Computed values

Calculations on a Zn atom (neighbours O at 1.81, 1.83 and 2.15 Å; nearest metal Ga at 3.22 Å; 4.5 Å from the defect) at an O vacancy (charge +1; the missing O was bonded to 3 In and 1 Ga; nearest metals In at 2.3 Å, Ga at 2.3 Å, In at 2.4 Å, In at 2.5 Å and In at 3.6 Å) in underdense amorphous InGaZnO₄ of density 4.75 g/cm³ with DFT (r2SCAN) (remark: a learned potential made the glass; this form is never the stable one in HSE06) yield a local s spin magnetization inside the PAW sphere of -0.002 electrons, an atomic p spin population (PAW sphere) of -0.002 electrons and a d spin density integrated over the atom's PAW sphere of 0.003 electrons.